hybrid DFT (HSE06) run on alpha-quartz GeO2, Al on the Ge site, charge +1, spin 1, about C2 symmetry, nucleus: O with 2 Ge at 1.72 to 1.76 Å, 2.74 Å from the atom with the most spin, mean of 2 alike finished: p-projected spin magnetization within the atom's PAW sphere = 0.037 electrons
hybrid DFT (HSE06) run on β-Si3N4, pair made of Ge on the Si site and a Si-on-N antisite, charge +2, spin 1/2, on the N site with 3 Si at a mean 1.74 Å, about Cs symmetry, nucleus: N with 3 Si at 1.72 to 1.74 Å, 3.99 Å from the atom with the most spin, mean of 2 alike finished: p-projected spin magnetization within the atom's PAW sphere = 0.007 electrons